Simulation summary

NiSiAsP2 (Cm); r2SCAN; electrons per atom (filled shells, Ni 3d) 8.8; band centre from the Fermi level (filled shells, Ni 3d) -3.18 eV; electrons per atom (filled shells, Si 3p) 2.6; electrons per atom (filled shells, As 4s) 1.7; band centre from the Fermi level (filled shells, As 4s) -11.55 eV; electrons per atom (filled shells, As 4p) 3.3
intermetallic Ag$_2$In$_2$Bi (#127); r2SCAN; electrons per atom (filled shells, Ag 4d) 9.8; band centre from the Fermi level (filled shells, Ag 4d) -5.23 eV; electrons per atom (filled shells, In 5s) 1.5; band centre from the Fermi level (filled shells, In 5s) -4.92 eV; electrons per atom (filled shells, In 5p) 1.9; band centre from the Fermi level (filled shells, In 5p) -3.56 eV